First-principles data

gaseous Al2(C17H32N3)2(OMe)2(Me)2 (C17H32N3 has SMILES CCN(CC)C(=NC1CCCCC1)[N-]C1CCCCC1), from the crystal with space group C2/c, 2 formula units per primitive cell; rev-vdW-DF2; μ: 0.61 D; lowest harmonic vibrational wavenumber: 11 1/cm; mean r(Al–N): 2.001 Å; mean r(Al–O): 1.898 Å; mean r(Al–C): 1.993 Å
gaseous Ti(CH3CH(CH3)O)3(SiH3); ωB97X-D3(BJ); μ: 2.16 D
gaseous Si(OCH3)3(SCH3); ωB97X-D3(BJ); μ: 0.85 D
gaseous V(C11H21Si2)2 (C11H21Si2 has SMILES C[Si](C)(C)c1cc[c-]([Si](C)(C)C)c1), from the crystal with space group C2/c, 2 formula units per primitive cell; rev-vdW-DF2; μ: 0.01 D; lowest harmonic vibrational wavenumber: 23 1/cm; mean r(V–C): 2.261 Å
gaseous Cr(C7H9O2)3 (C7H9O2 has SMILES CC(=O)C1=C([O-])CCC1), from the crystal with space group P21/c, 4 formula units per primitive cell, hypothetical packing copied from the Al analogue; rev-vdW-DF2; μ: 0.47 D; mean r(Cr–O): 1.963 Å
gaseous Rh(SiH2Cl)(EtCp)Cl(CO); ωB97X-D3(BJ); μ: 5.02 D
gaseous V(SMe)4, name: tetrakis(methanethiolato)vanadium; ωB97M-V without VV10//ωB97X-D3(BJ); dipole moment μ: 0.01 D
gaseous Mo(OOH)I3; ωB97X-D3(BJ); μ: 2.38 D
gaseous Ti(OH)3I; ωB97X-D3(BJ); μ: 3.49 D
gaseous Rh(CH2CHCH2)2(PH2); ωB97X-D3(BJ); μ: 1.97 D
gaseous W(CH3S)F5; ωB97X-D3(BJ); μ: 3.46 D
gaseous OsO2(GeH3O)(OH); ωB97X-D3(BJ); μ: 3.17 D
gaseous CrO2(SiClF2)Cl; ωB97X-D3(BJ) (remark: a species has a lower, rearranged form); μ: 1.21 D
gaseous Ti(N(CH3)2)2(NH2NH)Cp; ωB97X-D3(BJ); μ: 2.54 D
gaseous Mo(CH2CHCH2)3(SiH3); ωB97X-D3(BJ); μ: 2.36 D
gaseous Ta(C2H5)(CH3)2Cl2; ωB97X-D3(BJ); μ: 0.45 D
gaseous Ru(CH2CHCH2)(CH3O)(cod), cod: 1,5-cyclooctadiene; ωB97X-D3(BJ); μ: 2.18 D
gaseous Ir(SiHCl2)Cl2; ωB97X-D3(BJ); μ: 0.92 D
gaseous WO(C2H5)2F2; ωB97X-D3(BJ); μ: 2.55 D
gaseous RhH(EtCp)I; ωB97X-D3(BJ); μ: 6.14 D
gaseous YCl3(NMe3), name: trichloro(trimethylamine)yttrium; ωB97M-V without VV10//ωB97X-D3(BJ); dipole moment μ: 5.82 D
gaseous Sc(NH2)2Cl; ωB97X-D3(BJ); μ: 3.25 D
gaseous Pt(SiF2CH3)(CH3)(CO)2; ωB97X-D3(BJ); μ: 3.76 D
gaseous Sn(N(CH3)2)3(NH2NH); ωB97X-D3(BJ); μ: 1.48 D
gaseous SiHCl2OC(CH3)(O); ωB97X-D3(BJ); μ: 2.31 D
gaseous Mo(NH2NH)CpCl2; ωB97X-D3(BJ); μ: 4.97 D
gaseous In(OH)2Cl; ωB97X-D3(BJ); μ: 0.86 D
gaseous RhH(SiCl3)Cl(CO)2; ωB97X-D3(BJ); μ: 2.49 D
gaseous Si(N(CH3)2)3(SCH3); ωB97X-D3(BJ); μ: 1.79 D
gaseous W((CH3)3CNH)Cl5; ωB97X-D3(BJ); μ: 5.65 D
gaseous MoH2I4; ωB97X-D3(BJ); μ: 1.85 D
gaseous Zr(NH2)Cl3; ωB97X-D3(BJ); μ: 2.92 D